DFT results

formula; case; theory; remark; result
antiparallel bilayer SnSe₂ with eclipsed interfacial anions (AbC CbA stacking); under +4% biaxial strain, stacking listed bottom to top, anions in uppercase; optB86b-vdW; "not checked against measurements; sensitive to the choice of valence shells"; "energy relative to AbC AcB stacking 148.02 meV per unit cell; interlayer spacing between the facing atomic planes 3.826 Å"
an antiparallel bilayer of SnS2 on ZrS2 in AbC BaC stacking; sites lettered from the bottom, anions in capitals, strained to a common lattice; DFT (LDA); not checked against measurements; "energy relative to AbC AcB stacking 22.20 meV per unit cell; interlayer spacing between the facing atomic planes 2.887 Å; electrostatic potential step (vacuum above minus below) -51.4 mV; interlayer shear mode of rigid layers 14.6 cm-1; interlayer breathing mode of rigid layers 36.6 cm-1"
antiparallel ZrSe₂ bilayer at the midpoint of the sliding path from AbC AcB to AbC BaC; site letters run upward through the stack, cations lowercase and anions uppercase; HSE06-D3(BJ) on r2SCAN+rVV10 geometries; "not checked against measurements; sensitive to the layer spacing, which this method didn't relax"; energy relative to AbC AcB stacking 21.49 meV per unit cell
antiparallel bilayer of PtSe2 with its upper layer shifted 1/6 of the cell's long diagonal from AbC CbA stacking; at +2% biaxial strain, sites lettered from the bottom, anions in capitals, AbC AcB is at 1/3; r2SCAN+rVV10; not checked against measurements; "energy relative to AbC AcB stacking 85.88 meV per unit cell; interlayer spacing between the facing atomic planes 3.456 Å; electrostatic potential step (vacuum above minus below) 12.5 mV"
antiparallel HfS₂ bilayer at the midpoint of the sliding path from AbC AcB to AbC BaC; under -4% biaxial strain, stacking listed bottom to top, anions in uppercase; HSE06-D3(BJ) on r2SCAN+rVV10 geometries; "not checked against measurements; sensitive to the layer spacing, which this method didn't relax"; energy relative to AbC AcB stacking 16.63 meV per unit cell
AbC BaC structure of the antiparallel (AP) bilayer with PtSe₂ above SnS₂; stacking notation starts at the bottom, capitals mark anions, common in-plane lattice imposed on the layers; DFT (LDA); "not checked against measurements; rough, as the gap is nearly or fully closed"; "energy relative to AbC AcB stacking 15.26 meV per unit cell; interlayer spacing between the facing atomic planes 2.756 Å; electrostatic potential step (vacuum above minus below) -159.0 mV; interlayer shear mode of rigid layers 19.7 cm-1; interlayer breathing mode of rigid layers 28.6 cm-1"
AbC BaC structure of the antiparallel (AP) bilayer with SnSe₂ above ZrSe₂; stacking notation starts at the bottom, capitals mark anions, common in-plane lattice imposed on the layers; r2SCAN+rVV10; not checked against measurements; "energy relative to AbC AcB stacking 12.54 meV per unit cell; interlayer spacing between the facing atomic planes 3.196 Å; electrostatic potential step (vacuum above minus below) -42.3 mV; interlayer shear mode of rigid layers 12.1 cm-1; interlayer breathing mode of rigid layers 28.3 cm-1; electron transfer from the lower layer to the upper 1.50 ×10¹² cm⁻²"
AbC BaC structure of the antiparallel (AP) bilayer with HfSe₂ above ZrSe₂; stacking notation starts at the bottom, capitals mark anions, common in-plane lattice imposed on the layers; r2SCAN+rVV10; not checked against measurements; "energy relative to AbC AcB stacking 2.21 meV per unit cell; interlayer spacing between the facing atomic planes 3.188 Å; electrostatic potential step (vacuum above minus below) -37.1 mV; interlayer shear mode of rigid layers 12.2 cm-1; interlayer breathing mode of rigid layers 28.5 cm-1; electron transfer from the lower layer to the upper 0.80 ×10¹² cm⁻²"
antiparallel SnS₂ bilayer at the midpoint of the sliding path from AbC AcB to AbC BaC; site letters run upward through the stack, cations lowercase and anions uppercase; rev-vdW-DF2; "not checked against measurements; sensitive to the choice of valence shells"; "energy relative to AbC AcB stacking 19.23 meV per unit cell; interlayer spacing between the facing atomic planes 3.082 Å"
antiparallel HfSe₂ bilayer at the midpoint of the sliding path from AbC AcB to AbC BaC; under -2% biaxial strain, stacking listed bottom to top, anions in uppercase; HSE06-D3(BJ) on r2SCAN+rVV10 geometries; "not checked against measurements; sensitive to the layer spacing, which this method didn't relax"; energy relative to AbC AcB stacking 18.75 meV per unit cell
an antiparallel bilayer of PtSe2 on HfS2 in AbC BaC stacking; sites lettered from the bottom, anions in capitals, strained to a common lattice; DFT (LDA); not checked against measurements; "energy relative to AbC AcB stacking 21.63 meV per unit cell; interlayer spacing between the facing atomic planes 2.943 Å; electrostatic potential step (vacuum above minus below) -139.1 mV; interlayer shear mode of rigid layers 11.1 cm-1; interlayer breathing mode of rigid layers 26.5 cm-1"
antiparallel bilayer of SnSe2 on HfSe2 in AbC CbA stacking; stacking notation starts at the bottom, capitals mark anions, common in-plane lattice imposed on the layers; HSE06-D3(BJ) on r2SCAN+rVV10 geometries; "not checked against measurements; sensitive to the layer spacing, which this method didn't relax"; energy relative to AbC AcB stacking 125.98 meV per unit cell